Calculated properties

tetragonal cesium rubidium sodium sulfide (CsRbNa2S2) (space group #99), substitutional lead on the sodium site (Pb_Na), site fraction 1/8 by DFT-LDA (remark: doubtful: it includes the strain energy of another functional's geometry) → substitution energy 2.9 eV
cubic La-Rh compound La4Rh3 (space group #220), neutral rhodium antisite on the lanthanum site (Rh_La), simulation box of 28 atoms by mBEEF → density of states within about 0.4 eV of the Fermi level 0.606 states/eV per atom
SrW2O6 (space group C2/m) by DFT-LDA → volume 13 Å³/atom
orthorhombic SmSeO3Cl (space group #62) by HSE06 hybrid DFT → calculated gap between filled and empty levels 3.852 eV, largest spin moment on one atom 4.873 μB
monoclinic HfSn2GeO8 (space group #8), neutral vacant oxygen site (Vac_O) (site 6 of 8), pure-element reservoirs, 36-atom supercell by HSE06 hybrid DFT → formation energy 5.2 eV
tetragonal Pt-Pd compound Pt5Pd (space group #123) by HSE06 hybrid DFT → calculated band gap 0.0 eV
monoclinic indium gallium aluminum antimonide (InGaAlSb3) (space group #8), neutral vacant antimony site (Vac_Sb) (next to 1 Al, 1 Ga and 2 In), simulation box of 36 atoms by r2SCAN meta-GGA → mean outward shift of the defect site's first shell of neighbours -0.226 Å, largest shift of a host atom 0.679 Å
Sn2Pt2S5Se3 (space group P3m1), Ga substituting for Pt (next to 6 S), 1 in 6 by DFT-LDA (remark: doubtful: it includes the strain energy of another functional's geometry) → substitution energy -0.4 eV
trigonal scandium zinc aluminum germanide (Sc3ZnAl3Ge2) (space group #157), neutral interstitial scandium (Sc_i), simulation box of 27 atoms by r2SCAN meta-GGA → largest shift of a host atom 2.906 Å
Mg-Ru-Ga compound MgRuGa, (100) thin film, thickness t ≈ 10 Å (ordered-cell indices), In substitution at the outermost Ga sites by HSE06 hybrid DFT → density of states within about 0.2 eV of the Fermi level 0.409 states/eV per atom
(110) tetragonal V-W compound V3W5 surface (space group #123), thickness t = 8.7 Å by r2SCAN+SOC → work function 4.8 eV
rhombohedral scandium iridium oxide (Sc3IrO) (space group #167) by DFT (PBEsol) → elastic constant C33 225.7 GPa, elastic constant C44 41.09 GPa, Poisson's ratio (Hill average) 0.332, longitudinal speed of sound in a polycrystal 5.292 km/s, transverse speed of sound in a polycrystal 2.655 km/s, elastic Debye temperature 354.2 K